First-principles data

rhombohedral LiAg4Fe3F14 [No. 166] by hybrid DFT (HSE06) -> calculated bandgap 2.17 eV